Calculated properties

Crystal  Case  Functional  Remark  Result
phosphorus–vanadium neutral-atom pair in isolation  lowest-lying electronic state obtained  scalar-relativistic r2SCAN  -  highest occupied orbital energy (1.6 Å apart) -4.56 eV; highest occupied orbital energy (1.8 Å apart) -4.84 eV; highest occupied orbital energy (2 Å apart) -5.00 eV
reaction CoCp(CO)* → Co(CO)* + (Cp)* on Al/Co-terminated CoAl(110)  -  harmonic transition-state theory on rev-vdW-DF2  this method missed its lab check on barriers; DFT didn't follow the whole path  log10 of the forward rate constant in s⁻¹ (200 °C) 0.5; log10 of the forward rate constant in s⁻¹ (300 °C) 2.8; log10 of the forward rate constant in s⁻¹ (400 °C) 4.3; log10 of the backward rate constant in s⁻¹ (300 °C, per site at unit coverages) 9.7